Simulation summary

r2SCAN run on amorphous (SnO2)0.489(ZnO)0.424(In2O3)0.087 (remark: a learned potential made the glass) finished: static dielectric constant = 15.0
r2SCAN run on amorphous Ta40Nb30Ti30 oxide (remark: a learned potential made the glass) finished: static dielectric constant = 22.4
r2SCAN run on amorphous (Al2O3)0.69(Nb2O5)0.17(Sc2O3)0.14 (remark: a learned potential made the glass) finished: static dielectric constant = 13.0
r2SCAN run on amorphous Si38N30H32 (at.%, density 1.903 g/cm³) (remark: a learned potential made the glass) finished: static dielectric constant = 6.14
r2SCAN run on amorphous (La2O3)0.629(Al2O3)0.276(SiO2)0.095 (remark: a learned potential made the glass) finished: static dielectric constant = 19.6
r2SCAN run on amorphous (Al2O3)0.471(MgO)0.529 (remark: a learned potential made the glass) finished: static dielectric constant = 8.87
r2SCAN run on amorphous In46Ga28Zn20Zr6 oxide (remark: a learned potential made the glass) finished: static dielectric constant = 15.1
r2SCAN run on amorphous Si37Te63 (remark: a learned potential made the glass) finished: static dielectric constant = 11.7
r2SCAN run on amorphous Al0.6Hf0.28Si0.12O0.78N0.613 (remark: a learned potential made the glass) finished: static dielectric constant = 13.1
r2SCAN run on amorphous Zn67Ga26Sn7 oxide (remark: a learned potential made the glass) finished: static dielectric constant = 12.4
r2SCAN run on amorphous Si93Mg7 oxynitride with 45% N (remark: a learned potential made the glass) finished: static dielectric constant = 7.16
r2SCAN run on amorphous (SnO2)0.503(In2O3)0.162(SiO2)0.299(Al2O3)0.036 (remark: a learned potential made the glass) finished: static dielectric constant = 11.5
r2SCAN run on amorphous (Ta2O5)0.427(Al2O3)0.282(BaO)0.291 (remark: a learned potential made the glass) finished: static dielectric constant = 12.9
r2SCAN run on amorphous (SiO2)0.783(TiO2)0.13(B2O3)0.043(P2O5)0.043 (remark: a learned potential made the glass) finished: static dielectric constant = 4.65
r2SCAN run on amorphous (SiO2)0.667(Al2O3)0.193(K2O)0.14 (remark: a learned potential made the glass) finished: static dielectric constant = 5.59
r2SCAN run on amorphous Si19Sb15Te66 (remark: a learned potential made the glass) finished: static dielectric constant = 21.0